First-principles data

hexagonal boron nitride, C_B-C_N associate, at the measured lattice, charge +1, spin 1/2, about C2v symmetry, nucleus: N with 3 B at 1.43 to 1.46 Å, 4.28 Å from the atom with the most spin
functional: PBEsol on HSE06 geometries
isotropic ¹⁴N hyperfine coupling a: 0.70 MHz
axial ¹⁴N hyperfine coupling b (A∥ = a + 2b): 1.54 MHz
quadrupole coupling eQVzz/h of ¹⁴N: 0.46 MHz
net spin on the atom (in its Voronoi cell): 0.030 electrons

wurtzite AlN (P63mc), Os on Al's site, charge 0, spin 1/2, about Cs symmetry, nucleus: N with 3 Al at 1.85 to 1.88 Å and 1 Os at 2.04 Å, 2.04 Å from the atom with the most spin, mean of 2 alike
functional: DD-PBE0 on HSE06 geometries
isotropic ¹⁴N hyperfine coupling a: 4.17 MHz
axial ¹⁴N hyperfine coupling b (A∥ = a + 2b): 4.30 MHz
quadrupole coupling eQVzz/h of ¹⁴N: 1.89 MHz
net spin on the atom (in its Voronoi cell): 0.079 electrons